Computed values

bare InP(110), surface In atom (bonded to 2 P, and to N of the adsorbate; 0.7 Å below the adsorbate-free surface's top heavy atom) beside reacted NF3 (split into N (on In and P), 2 × F (on P) and F (on In)), coverage 0.68 per nm² | r²SCAN on r²SCAN+rVV10 geometries (remark: other products may be lower) | ground-state QTAIM charge of In: 1.11 e | net Bader charge of the core-ionized indium atom, core-hole charge included: 1.26 e